Hg2Zn3Se4Te [R3m], +1% biaxial strain in (0001), no Poisson relaxation by PBEsol (remark: without LO-TO splitting) => highest zone-center phonon 219 cm-1
MgSc3Ir2 [P4/mmm] by SCAN => volume 19.1 Å³/atom
VFeCoSi [F-43m] by BLYP => density of states within about 0.2 eV of the Fermi level 0.534 states/eV per atom, mean Fermi velocity 1.990 10⁵ m/s, spin polarisation near the Fermi level 85.60 %, largest spin moment on one atom 0.954 μB
SrAgI2Br [C2] by GW (G₀W₀@r2SCAN) => computed smallest direct gap 4.619 eV
La4Pd3O8 [I4/mmm] by PBEsol => elastic constant C33 195.9 GPa, elastic constant C44 8.98 GPa, Poisson's ratio (Hill average) 0.380
InAuSb2 [P3m1] by BLYP => computed band gap 0.00 eV
GeSi6C7 [R3m] by HISS+SOC => computed band gap 3.04 eV
WC-type molybdenum monocarbide, +2% biaxial strain in (0001), no Poisson relaxation by LDA => density of states within about 0.2 eV of the Fermi level 0.218 states/eV per atom, mean Fermi velocity 5.651 10⁵ m/s, energy relative to the unstrained cell 22.06 meV/atom, mean in-plane stress, positive in tension 16.79 GPa